First-principles data

## CuSb2 in Pa-3
r²SCAN results
solar absorptance of a flat surface: 28 %
plasmonic figure of merit −ε′/ε″ at 633 nm: 0.65
R at 633 nm: 75 %
T_vis (daylight, 10 nm thick film): 13 %
ΔR between polarizations at 633 nm: 0 points
mean interband contribution to Im ε between 800 and 2500 nm: 55.4

## monoclinic Ta₂B₂O₁₁C₂ in Cm, monoclinic
r²SCAN+rVV10 results
static k value: 8.5

## rhombohedral CdSb₈As in R3m, rhombohedral
r²SCAN+rVV10 results
⟨σ_abs⟩/V over the 700–1350 nm band for a small sphere in H₂O: 2.1 μm² per μm³
⟨σ_abs⟩/V over the 400–700 nm band for a small sphere in H₂O: 8.2 μm² per μm³

## SnI2 in P42/mmc
r²SCAN+rVV10 results
formation energy from the elements: -0.49 eV per atom
measured: SnI2 (C2/m): formation enthalpy -34.3 kcal/mol (298 K)

## rhombohedral Cd₂YSbO₆ in R3, rhombohedral
r²SCAN results
net magnetization: 0.00 Bohr magnetons per atom

## B2 ZnAu in Pm-3m, cubic
r²SCAN results
net magnetization: 0.00 Bohr magnetons per atom

## cubic lead chlorofluoride in F-43m, cubic
r²SCAN results
high-frequency dielectric constant ε∞: 3.74
frequency of the lowest-lying optical mode: 22 cm⁻¹
highest zone-centre vibrational frequency including the LO shift: 240 cm⁻¹

## tetragonal Al₂MgGe₃ in I4₁/amd, tetragonal
r²SCAN results
width of the photon-energy range with indefinite permittivity: 0.00 eV
C* (CIE L*C*h): 1
L*: 93
a* value: 0.00
color coordinate b*: -1
smallest principal plasma frequency ħω_p: 8.47 eV

## monoclinic calcium iodide in C2/m, monoclinic
r²SCAN+rVV10 results
calculated VBM–CBM gap: 3.78 eV
measured: CaI2 (P-3m1): band gap 6.0 eV

## Hg2Si2O5 in C2
HSE results
static k value: 5.5

## trigonal TiHfNBr₂ in P3m1, trigonal
r²SCAN results
calculated density: 7.10 g/cm^3
signed distance to the hull of all other phases (positive above): 114 meV atom⁻¹
crystal binding energy relative to isolated atoms: 5.22 eV per atom
DOS at the Fermi level: 0.34 per eV per atom

## beta-AlGaO₃
r²SCAN results
electron effective mass m*: 0.36 m_0

## orthorhombic InRbClF₃ in Cmcm, orthorhombic
r²SCAN results
net magnetization: 0.00 Bohr magnetons per atom

## hexagonal IrTlO₃ in P6₃/mmc, hexagonal
r²SCAN+rVV10 results
V/N: 15.2 Å³ per atom

## cubic cesium bismuthide in Fm-3m, cubic, temperature: 300
self-consistent phonons (a learned potential corrected by r²SCAN+rVV10, on DFT's structure as the potential relaxed it when warm) results
lowest static phonon frequency in the supercell at 300 K (SCPH, r2SCAN-corrected potential): 2 cm⁻¹
static frequency of the softest cell-doubling mode at 300 K (SCPH, r2SCAN-corrected potential): 2 cm⁻¹
static-limit frequency of the softest q = 0 optical phonon at 300 K from SCPH with a machine-learned force field corrected to r²SCAN: 40 cm⁻¹
static ω of the lowest optical phonon at Γ (if polar, T = 300 K, SCPH, r²SCAN-corrected ML potential): 40 cm⁻¹
lattice anharmonicity σ from SCPH at 300 K, structure optimised using a machine-learned force field corrected to r²SCAN with rVV10 dispersion: 0.61
SCPH atomic volume at 300 K using an r2SCAN-corrected potential: 50.85 Å³ per atom

## hexagonal LiBrO₃ in P6₃, hexagonal
r²SCAN results
calculated density: 3.48 g/cm^3
signed distance to the hull of all other phases (positive above): 83 meV atom⁻¹
crystal binding energy relative to isolated atoms: 2.92 eV per atom
measured: LiBrO3 (phase not stated): density 3.62 g/cm³ (298 K, pycnometry)

## Pd3B in Pnma
r²SCAN results
net magnetization: 0.00 Bohr magnetons per atom

## NaSmSe2 in R-3m
r²SCAN+rVV10 results
electron effective mass m*: 0.49 m_0

## cubic dicalcium silicide
r²SCAN, fully quasi-harmonic results
orientationally averaged coefficient of linear thermal expansion αL at 300 K from fully quasiharmonic r²SCAN calculations: 14.2 ppm/°C

## monoclinic thallium tetrachloroaurate in C2/c, monoclinic
r²SCAN+rVV10 results
formation energy from the elements: -0.75 eV per atom

## RhIn3 in P42/mnm
r²SCAN results
formation energy from the elements: -0.39 eV per atom

## SrMg6P2 in P4/mmm
r²SCAN results
calculated VBM–CBM gap: 0.00 eV

## cubic sodium thioantimonate
a calculation of effective masses (r²SCAN on HSE06's structure, without spin-orbit coupling) results
avg. mh*: 1.61 m_0
m*_DOS,e: 1.029 m_0
m*e along the lightest axis: 0.941 m_0
electron effective mass in the heaviest direction: 0.941 m_0
splitting between the lowest and next conduction bands at the conduction band minimum: 1.94 eV
valence-band DOS effective mass: 3.097 m_0

## tetragonal Bi₃O₂S₂Cl in P4/nmm, tetragonal, gap: HSE06, wavelength: 589, thickness: 500
HSE06, changed by as much as spin-orbit coupling changes PBE's results
calculated SOC-corrected band gap: 0.76 eV